| crystal | symmetry | case | theory | remark | result |
|---|---|---|---|---|---|
| alpha-quartz SiO2 | P3221 | F on O's site next to Hf on Si's site, net spin 0 μB at charge +1 and 1 μB at charge 0, in a metastable form at charge +1 | HISS | it has rearranged away from the named sites; one charge is never the lowest (negative U); this method missed its lab check | transition level above valence band (+1/0) 6.34 eV; transition level below conduction band (+1/0) 2.64 eV |
| intermediate complex in the ligand exchange HfH₂(CH₃O)₂ + BH₃ → HfH₃(CH₃O) + BH₂OCH₃ in the gas phase | - | singlet state, old and new bonds both present | ωB97X-D3(BJ) | - | Hf-O distance (bond that the reaction breaks) 2.18 Å; Hf-O Mayer bond order (bond that the reaction breaks) 0.46; B-H distance (bond that the reaction breaks) 1.27 Å; B-H Mayer bond order (bond that the reaction breaks) 0.73; Hf-H distance (bond that the reaction forms) 2.18 Å; Hf-H Mayer bond order (bond that the reaction forms) 0.25 |